First-principles data

Within DFT-PBEsol, monoclinic ordered In0.6Al0.4P0.8Sb0.2 (Cm, #8) is found to have an energy of formation of -0.26 eV per atom.